First-principles data

At the r2SCAN meta-GGA level, Cr4MoN5 (P-6m2) shows a mean density of states in a window of roughly ±0.2 eV centred on EF of 0.686 states/eV per atom.
At the DFT (PBE) level, CoCu3 (Cmmm) (+3% biaxial strain in the (001) plane, other dimensions held) (remark: doubtful: the average over energy may be far from the value at the Fermi level itself, and can even change the other way) shows a mean density of states in a window of roughly ±0.2 eV centred on EF of 0.732 states/eV per atom and a degree of spin polarisation around EF of -52.58 %.